First-principles data

| Formula | Space group | System | Theory | Result |
|---|---|---|---|---|
| Li$_{2}$MgRuO$_{4}$ | P2/m, monoclinic | - | r2SCAN | lattice constant a 5.047 Å; lattice constant b 3.040 Å; lattice constant c 5.076 Å |
| ordered Mg$_{0.2}$Cd$_{0.8}$Se | Cm, monoclinic | - | PET-OMat-S+D3(BJ) (machine-learned potential) | formation energy -0.7 eV per atom |
| CuInSiTe4 | I-4 | Se substituting for Te, 1 in 20 | HSE06 | lattice constant a 6.258 Å; lattice constant c 11.28 Å; mean distance from the doped site to its 3 nearest neighbours 2.481 Å; change in volume per atom -0.988 % |
| AgZnGa | I4mm, tetragonal | - | SOGGA11 | density of states within about 0.4 eV of the Fermi level 0.242 states/eV per atom |